First-principles data

* tetragonal ordered BeSe0.75S0.25 in I4mm, tetragonal: r²SCAN (remark: doubtful: it includes the strain energy of another functional's geometry) BeSe–BeS mixing energy (P4/nmm endmembers as reference) 2.812 meV atom⁻¹